Calculated properties

| crystal | space group | case | theory | result |
|---|---|---|---|---|
| Hf$_5$Sb$_3$ | Fmmm | - | DFT (PBEsol) | N(E) within ~0.4 eV of E$_F$ 0.476 states/eV per atom |
| Au4In7Bi | P-43m | Cd substituting for In (site 1 of 3), 1 in 14 | vdW-DF2 | N(E) within ~0.4 eV of E$_F$ 0.335 states/eV per atom |
| Ta4Nb2C3 | P31m | neutral Nb interstitial, 27-atom cell | r2SCAN meta-GGA | N(E) within ~0.4 eV of E$_F$ 0.397 states/eV per atom |
| Ba$_3$Ni$_2$O$_6$ | I4/mmm | - | BEEF-vdW | N(E) within ~0.4 eV of E$_F$ 0.593 states/eV per atom; spin polarization near the Fermi level 11.13 %; largest on-site spin moment 0.675 μB |
| Mg6Rh2Pt | P-3m1 | Ir substituting for Pt, 1 in 4 | DFT-LDA | N(E) within ~0.4 eV of E$_F$ 0.317 states/eV per atom |
| TaMoN | P4/nmm | Li substituting for Mo, 6.25% Li substitution | DFT (PBEsol) | N(E) within ~0.4 eV of E$_F$ 0.319 states/eV per atom |
| Ti$_5$Sn$_3$O | P6$_3$/mcm | neutral Sn antisite on the Ti site (8-fold site), simulation box of 36 atoms | r2SCAN meta-GGA | N(E) within ~0.4 eV of E$_F$ 0.656 states/eV per atom |
| Mg5Y6Bi | Immm | neutral Mg vacancy (site 2 of 3), 24-atom cell | HSE06 hybrid DFT | N(E) within ~0.4 eV of E$_F$ 0.748 states/eV per atom |
| Y$_2$ScZn | P4mm | neutral C interstitial, simulation box of 32 atoms | r2SCAN meta-GGA | N(E) within ~0.4 eV of E$_F$ 1.107 states/eV per atom |
| LaPt4Ge12 | Im-3 | - | DFT (PBEsol) | N(E) within ~0.4 eV of E$_F$ 0.454 states/eV per atom |
| La$_2$IrRhP$_2$O$_2$ | P$\bar{4}$m2 | In substituting for Rh, 1 of 4 replaced | r2SCAN meta-GGA | N(E) within ~0.4 eV of E$_F$ 0.381 states/eV per atom |
| Sc$_4$RhPd$_2$In | R$\bar{3}$m | - | r2SCAN+SOC | N(E) within ~0.4 eV of E$_F$ 0.583 states/eV per atom |